Simulation summary

a Si dangling bond (backed by two Si and one O) with added SH near the interface of HfO2/SiO2 on Si(001) (at a depth of 0.5 Å in Si, measured from interface 4 between its lower (001) face and SiO2) was studied in DFT (r2SCAN) (remark: one site in one model; the site was built around H, so may be tight; a lower structure may be missing; its depth differs with its charge; not checked against measurements), where its passivation reaction energy (negative if exothermic) exchanging atoms with orthorhombic S8 and H2 molecules (Fermi level at mid-gap of Si) equals -2.12 eV and its passivation energy with H2S, releasing 1/2 H2 (negative if exothermic, Fermi level at Si midgap) equals -1.84 eV.